Simulation summary

Task: estimate the r²SCAN result for orthorhombic TiRhCu₂Ni₂ [Imm2, #44] (1 + 1 superlattice).
Answer: Ni–neighbour distance averaged over the 6 closest atoms 2.348 Å